* Ba3Y (P-6m2): HSE E_f 0.22 eV/atom
* GeSc2Se (R-3m), +2.25% [0001]/[1-100] shear strain: OFR2 calculated electronic band gap 0.00 eV
* CuNiSb2Sr2 (P-6m2), ε_biax = +2.4% in the (0001) plane: r²SCAN out-of-plane strain ε⊥ for the (0001) orientation -1.721 %
* Se4SnZn3 (R3m): HSE calculated electronic band gap 1.03 eV
* L12 Pt3Ti (Pm-3m): LAK calculated electronic band gap 0.00 eV
* CuF3 (R-3c), ε_biax = +1.2% in the (10-10) plane: GGA-PBEsol (remark: without LO-TO splitting) top zone-centre optical mode 554 1/cm
* NiAu5 (Cmmm): GGA-PBEsol bulk elastic modulus 180 GPa
* GeNbRu (P-6m2): r²SCAN minimum optical phonon frequency ω_min at the Γ point (imaginary modes negative) 118.0 1/cm, phonon-limited basal-plane resistivity at room temperature 35.06 μΩ·cm, c-axis ρe-ph at room temperature 22.26 μΩ·cm, dimensionless electron–phonon coupling λel-ph 0.727, electronic mean free path at room temperature 4.140 nm
* GeIn2Ni3 (P6/mmm), ε_biax = -1.6% in the (11-20) plane: PET-MAD-S 1.6 (machine-learned potential) ΔE vs. the undeformed cell 4.848 meV per atom, average in-plane normal stress (+ tensile, − compressive) -3.033 GPa
* AuPtRhTi (Pmmm): GGA-PBEsol cell volume per atom 14.9 Å^3/atom
* Al3Ga2N3P2 (R3m), under an applied pressure of 5 GPa: HSE cell volume per atom 13.7 Å^3/atom
* S2Se4Sn2Te (C2): DD-r2SCANH calculated electronic band gap 0.96 eV
* Mo4TaW (Cmmm): PET-OMat-S (machine-learned potential) minimum optical phonon frequency ω_min at the Γ point (imaginary modes negative) 138.5 1/cm
* HfNbBN (R3m), on the lattice of HfNbCN: DFT-LDA DOS within ~0.2 eV of EF 0.349 states/eV per atom, Fermi-surface average of vF 5.656 10⁵ m/s
* PtS2Se2Ti (C2/m): r2SCAN+rVV10 (remark: doubtful: the gap is so narrow that the bands may be inverted) mh* (harmonic average over directions) 0.199 m_e
* AsB2Sb (R3m): DFT-LDA calculated electronic band gap 0.65 eV